Calculated properties

NaLiTaNbO6 (R3) by DFT-PBEsol -> V/N 11.3 Å³ per atom
Ba2SrHfTi2O9 (Cmmm) by DFT-PBEsol -> calculated band-gap energy 2.14 eV
ullmannite nickel antimonide sulfide, (001) face, thickness t = 5.9 Å by DFT-PBEsol -> specific surface energy 0.66 J/m²
Ru2PSb (Pmn21), (100) face, thickness t = 9.4 Å by DFT (r2SCAN) -> calculated band-gap energy 0.00 eV
In3NPAs (P3m1), O substituting for N, 1 in 4 by DFT-PBE -> mean density of states in a window of roughly ±0.4 eV centred on E_F 0.117 states/eV per atom
WTi3C4 (R-3m), point defect W_Ti^0 (site 2 of 2), 32-atom host supercell by DFT-PBE -> mean density of states in a window of roughly ±0.4 eV centred on E_F 0.322 states/eV per atom
MoS2 (moly disulfide), 2D form by HSE06@PBE -> VBM depth below vacuum 6.13 eV
AlGa2As3 (Cmc21) by DFT-PBEsol -> directionally averaged hole effective mass (harmonic mean) 0.156 m_0, Hill shear modulus 39.87 GPa, E_VRH 100.8 GPa, Poisson's ratio (Voigt–Reuss–Hill average) 0.264, empirically predicted hardness H_V 6.020 GPa
CdNiSe2 (R3m), (11-20) face, thickness t = 8.2 Å by DFT-PBEsol -> work function Φ 5.10 eV
TiMoN (I-4m2) by DFT-PBE -> E_form -0.82 eV/atom
clinocervantite (antimony dioxide), (001) face, thickness t = 3.9 Å by revPBE (remark: doubtful: it includes the strain energy of another functional's geometry) -> specific surface energy 0.75 J/m²
LiMg2Pt (Fm-3m), (110) face, thickness t = 9.0 Å by DFT-PBEsol -> nearest-neighbor distance averaged over all atoms 2.688 Å, z_max − z_min of the slab's atomic positions 6.934 Å, minimum nearest-neighbour distance 2.623 Å